Computed values

Crystal  Space group  Case  Method  Remark  Result
MgMoN2  P63/mmc  Mn substituting for Mg, 25% Mn  GGA-PBEsol  -  cell spin magnetic moment 4.94 μ_B; largest on-site spin moment 3.968 μ_B
Hf2Ni4ZnIn  P-3m1, No. 164  -  GGA-PBEsol  -  theoretical band gap 0.0 eV
In4Al3P6As  R3m  neutral In vacancy (site 2 of 4), 42-atom cell  HSE  doubtful: the moment doesn't fit the electron count, so bands are partly filled on this k-mesh  theoretical widest DOS gap near the Fermi level EF 0.815 eV; theoretical energy gap between occupied and unoccupied states 0.000 eV; cell spin magnetic moment 1.5 μ_B; largest on-site spin moment 0.292 μ_B
Pt2Pd4GeSi2  P1, No. 1  -  HSE  -  density of electronic states g(E) within roughly 0.4 eV on either side of the Fermi level 0.167 states/eV per atom
PdWP2  P6_3/mmc, No. 194  (11-20) slab, 8.5 Å thick film  PET-OMat-S (machine-learned potential)  -  specific surface energy 1.5 J m⁻²
NaTaN2  R-3m  -  r²SCAN  -  theoretical band gap 1.6 eV
HfZrSbAs  P-3m1  Si substituting for As (next to 6 Zr), 1 in 8  TASK  -  density of electronic states g(E) within roughly 0.4 eV on either side of the Fermi level 0.301 states/eV per atom
YB  R-3m  neutral Y interstitial, 28-atom cell, B-rich  r²SCAN+D3(BJ)-ATM  -  energy of formation 5.3 eV
Ba2AuInO4  P4/mmm  neutral In-on-Au antisite, 32-atom cell, from the pure elements  r²SCAN+rVV10  -  energy of formation 0.9 eV
ordered Ge0.75Si0.25  P2_1/m, No. 11  -  HSE  -  minimum interatomic distance excluding H atoms 2.396 Å
SrCaHgP2  Cmc2_1, No. 36  (010) slab, 8.3 Å thick film  r²SCAN+D4  -  conduction band minimum below the vacuum level 1.9 eV
YMn2Ga2C  P4/mmm, No. 123  neutral Ga vacancy, pure-element reservoirs, 24-atom supercell  PET-OMat-S (machine-learned potential)  -  energy of formation 1.6 eV
Ag2F5  P-1, No. 2  substitutional Hg on the Ag site (site 3 of 4), 1 of 8 replaced  GGA-PBEsol  -  cell parameter a 5.928 Å; unit-cell parameter b 5.938 Å; lattice constant c 7.546 Å; doped-site bond distance d_avg, averaged over the 4 nearest neighbours 2.117 Å; lattice volume change on a per-atom basis 1.229 %
K2LiAlP2  Ibam  -  WC  -  volume per atom 23 A^3/atom
Sr6Rh2Ag  P-31m  (11-20) surface, 11.0 Å film  r²SCAN  -  mean nearest-neighbour distance 2.893 Å; separation of the film's two opposite outermost atomic planes 9.630 Å; smallest interatomic separation 2.734 Å
Nb2WMoSi8  Cmm2  -  optB88-vdW  -  density of electronic states g(E) within roughly 0.4 eV on either side of the Fermi level 0.264 states/eV per atom
CuPbAsS3  Pmn21  Cl substituting for S (site 3 of 4), 1 in 12  r²SCAN  -  cell parameter a 7.616 Å; unit-cell parameter b 8.097 Å; lattice constant c 9.075 Å; doped-site bond distance d_avg, averaged over the 2 nearest neighbours 2.953 Å; lattice volume change on a per-atom basis 0.722 %
NbMo3S8  Cm, No. 8  2D sheet, 2-layer-thick film  r²SCAN  -  density of electronic states g(E) within roughly 0.2 eV on either side of the Fermi level 0.281 states/eV per atom
Sr2PdAg  Fm-3m, No. 225  (110) slab, 10.6 Å thick film  r²SCAN  -  mean nearest-neighbour distance 3.076 Å; separation of the film's two opposite outermost atomic planes 8.404 Å; smallest interatomic separation 2.993 Å
Ti2Pt3Zn  C2/m, No. 12  (100) slab, 4.1 Å thick film  GGA-PBEsol  -  theoretical band gap 0.0 eV
Ba2AgSbO6  I4/m, No. 87  neutral Sb vacancy, simulation box of 50 atoms  DD-r²SCANH  -  theoretical energy gap between occupied and unoccupied states 0.849 eV; cell spin magnetic moment 3 μ_B; largest on-site spin moment 0.700 μ_B
Ba2Ca2SbBiS  I4mm  -  SevenNet-0 (machine-learned potential)  -  lowest zone-center optical phonon frequency (negative if imaginary) 34.95 cm-1
TiSn7O16  C2, No. 5  -  rigid-ion Morse (force field)  -  volume per atom 12 A^3/atom
ordered Sc0.375In0.25Al0.375N  P3m1, No. 156  neutral N vacancy (next to 3 Al and 1 In), simulation box of 48 atoms  r²SCAN+rVV10  -  cell spin magnetic moment 0.977 μ_B; largest on-site spin moment 0.049 μ_B